At the DFT (PBEsol) level, MoCrAs<sub>4</sub> in P2 shows a mean As-site bond distance (CN = 6) of 2.670 Å.